DFT results

| crystal | symmetry | system | method | remark | result |
|---|---|---|---|---|---|
| the reaction Al(acac)(CH3)* → Al(acac)* + CH3* on Al-terminated RuAl(100) | - | acac: acetylacetonate | harmonic transition-state theory on rev-vdW-DF2 | this method missed its lab check on barriers | log10 of the forward rate constant in s⁻¹ (200 °C) -4.3; log10 of the forward rate constant in s⁻¹ (300 °C) -1.4; log10 of the forward rate constant in s⁻¹ (400 °C) 0.8; log10 of the backward rate constant in s⁻¹ (300 °C, per site at unit coverages) 4.3 |
| bare Rh(111) | - | C atom (bonded to H and 2 C, and to Rh of the surface) of intact adsorbed acetylacetone (enol), coverage 1.01 per nm² | PBEsol ΔSCF on r2SCAN+rVV10 geometries | not checked against measurements | core-level C 1s binding-energy shift (relative to C bonded to H and 2 C in gaseous Hacac, after adding the adsorbate-free surface's work function) -0.66 eV |
| hydroxylated MgO(111), with 13.1 bridging OH per nm² | - | reaction O-H* + InMe3 → O-InMe2* + CH4 (first ligand exchange), 0.91 nm² cell | r2SCAN+rVV10 | - | length of the new In-O bond in the product 2.29 Å |
| Rh(C2H4)2Cp adsorbed on Al/Rh-terminated RhAl(110) | - | - | r2SCAN+rVV10//rev-vdW-DF2 | the same calculation in rev-vdW-DF2 missed its lab check on binding energies | harmonic free energy of adsorption at 10 Pa (200 °C) 0.38 eV; harmonic free energy of adsorption at 10 Pa (300 °C) 0.64 eV; harmonic free energy of adsorption at 10 Pa (400 °C) 0.91 eV |
| a free-standing (001) film of 6 cation layers cut from polar orthorhombic (Pca21) ZrO2 | - | polar axis c, bare, faces named by its polarization as cut | HSE06 on r2SCAN+rVV10 geometries | not checked against measurements; the film left that phase as it relaxed, and what it became depends on the search | excess energy per surface area (mean of both faces, relative to the crystal) 1.455 J/m²; energy relative to the bulk monoclinic (P21/c) phase 466.7 meV per cation; vacuum level at the polarization's positive face minus that at its negative face 0.00 eV |
| gaseous GeCl3(dmae)⁻ | - | doublet, rearranged, anion of: trichloro(2-dimethylaminoethoxy)germane | ωB97X-D3(BJ) | - | shortest Ge-Cl distance 2.237 Å; Ge-O distance 1.806 Å; Ge-N distance 2.808 Å |
| the gas-phase dissociative ionization e⁻ + GaMeCl → GaCl + CH3⁺ + 2 e⁻ | - | - | r2SCAN-D4//ωB97X-D3(BJ) | not checked against measurements | thermochemical threshold energy at 0 K 11.02 eV |
| a-InGaZnO₄ (cooling rate 3 K/ps) | - | O atom (bonded to 3 In and 1 Zn; 3.68 Å from the defect) at interstitial H (charge +1; as a hydroxyl; nearest metals In at 2.5 Å, In at 2.7 Å, In at 2.7 Å, Zn at 2.7 Å and Ga at 2.7 Å) | HSE06 on r2SCAN geometries | such values missed their lab check; a learned potential made the glass | quadrupole coupling C_Q of ¹⁷O -2.58 MHz |
| aqueous cleavage of the Si-O bond of Si(OH)-O at a corner of the cube Si8O12, whose other corners bear H (a cluster model of SiO2) by HF | - | 3 further explicit waters, etchant at 1 mol/L, associative path | B3LYP-D4/C-PCM | this method missed its lab check | Gibbs energy rise at 25 °C (between the two points that set ωB97M-V's barrier) 66.7 kJ/mol |
| H-covered Si(001)-2×1, strained by −3.0% in its plane | - | reaction H* + H* → H2(g) (recombinative desorption) at the two atoms of one dimer (Si-H and Si-H), 2.22 nm² cell | transition-state theory on RPBE//r2SCAN+rVV10 | r2SCAN+rVV10 missed its lab check on barriers | log10 of the rate constant of crossing the barrier in s⁻¹ (400 °C) -5.0; log10 of the rate constant of crossing the barrier in s⁻¹ (600 °C) -0.8; log10 of the rate constant of crossing the barrier in s⁻¹ (800 °C) 1.9; log10 of the rate constant of crossing the barrier in s⁻¹ (1000 °C) 3.7 |
| rutile cell of 8 TiO₂ formula units with 2 Ti replaced with Al and 1 O atom removed | - | lowest arrangement found, (101) film at -2% biaxial strain, space group P1, the ideal rutile cell's axes, single domain at 0 K and fixed strain | DFT-PBEsol | the same calculation in r2SCAN+rVV10 missed its lab check; undoped rutile TiO2 comes out much too soft | lowest principal static permittivity 27.9; middle principal static permittivity 32.9; highest principal static permittivity 69.9 |
| bare Mo(110) facet | - | reaction TiCl3* → TiCl2* + Cl* (further dissociation; following TiCl4 → TiCl3* + Cl*; the grafted Ti is bonded to three Mo of the surface), 1.12 nm² cell | r2SCAN+rVV10 | not checked against measurements | reaction energy -0.03 eV; reaction energy (to the product, at the best site found) -0.25 eV |
| gas-phase reaction ZnH(OEt) → ZnH(OH) + C2H4 | - | - | ωB97M(2)//PBE0-D3(BJ) | not checked against measurements | reaction enthalpy at 298 K 49.8 kJ/mol |
| ruthenium | No. 194 | Cr_Ru at the unstable stacking fault along the 1/3[-12-10] slip path on (10-10) | DFT-r2SCAN | not checked against measurements; the reference site may not be converged | segregation energy (on the site nearest the fault plane, negative if bound) -0.110 eV; segregation energy (on the lowest site near the fault, negative if bound) -0.217 eV |
| ferroelectric lithium tantalate | No. 161 | Na_Ta, with the pure elements as reservoirs | r2SCAN with HSE06 band edges | not checked against measurements | formation energy with Fermi level in mid gap 8.98 eV; most stable charge with Fermi level in mid gap -4 e |
| amorphous In-Zn oxide (In:Zn = 5:1) | - | In atom (with a share of the trapped electrons; neighbours O at 2.04, 2.06, 2.08 and 2.13 Å; nearest metal In at 3.02 Å; 2.73 Å from the defect) at an O vacancy (charge 0; the missing O was bonded to 3 In and 1 Zn; nearest metals In at 1.8 Å, Zn at 2.4 Å, In at 2.6 Å, In at 2.7 Å and In at 3.0 Å) | r2SCAN ΔSCF | not checked against measurements; a learned potential made the glass; it may ionize in a larger cell | core-level In 3d binding-energy shift (relative to its element's mean in the defect-free film) 0.37 eV |